compound	symmetry	case	method	result
SiO2	P6322	Cr substituting for Si, 1 in 12	r²SCAN	total spin magnetic moment of the cell 2 μ_B; largest local magnetic moment (spin contribution) 1.586 μ_B
TiNi4Au	F-43m	neutral Ni-on-Ti antisite, 24-atom cell	GGA-PBEsol	DOS within ~0.4 eV of E<sub>F</sub> 1.073 states/eV per atom; spin polarization near the Fermi level -3.64 %; total spin magnetic moment of the cell 0.631 μ_B; largest local magnetic moment (spin contribution) 0.202 μ_B